zircon-type HfSiO<sub>4</sub>, interstitial Mg | G0W0@r2SCAN + r2SCAN relaxation energies (remark: a lower state may be missing; the carriers may be the host's own; the host's gap may be too narrow; the carriers probably lie mostly on the host's atoms; not converged with the cell's size; not checked against measurements) | transition level (+2/0) above E<sub>v</sub> 5.81 eV
hexagonal La<sub>2</sub>O<sub>3</sub>, O vacancy complexed with interstitial H, energetically preferred configuration in each charge state | HSE (remark: the spin is unsure; an unsure charge correction; not checked against measurements) | rate of change with pressure of E<sub>T</sub> − E<sub>V</sub> for the (-2/-3) level 38 meV/GPa | d[E<sub>C</sub> − ε(-2/-3)]/dP -33 meV/GPa
the reaction Al(N(CH3)2)2Cl* → Al(N(CH3)2)2* + Cl* on Al/Co-terminated CoAl(110) | optB88-vdW//rev-vdW-DF2 (remark: the same calculation in rev-vdW-DF2 missed its lab check; the barrier may be far too high, as the path may not begin at the reactant's lowest pose) | E<sub>TS</sub> − E<sub>IS</sub>, with the adsorbed reactant as initial state 0.45 eV | transition-state energy referenced to the vapor-phase reactant -2.30 eV
low-cristobalite SiO<sub>2</sub>(101) (single-silanol coverage: 4.9 nm⁻²), band of the antisymmetric N-C stretch of CH3 bonded to N (mixed with the rock of CH3 bonded to N; the higher in wavenumber of 2 such; one mode per cell) at the reacting site before the step O-Hf(C5H5)(NMe2)2* → O-HfH(C5H5)(NMe2)* + MeN=CH2 (earlier: HfCp(NMe2)3 binds at O-H and loses NMe2 as HNMe2), computational cell 1.6 nm² in area | rev-vdW-DF2 (remark: not checked against measurements) | integrated IR absorption intensity per cell, polarised along the surface normal 10 km/mol